{"formula": "B at the bcc Mo Σ3(110) twist grain boundary", "case": "most stable site, solute coverage of 1 atom per 0.84 nm²", "xc": "r²SCAN", "shortest B–Mo interatomic distance involving the solute [Å]": 2.07, "QTAIM charge of the B solute [e]": -1.11, "Voronoi volume of the B solute [Å3]": 9.7}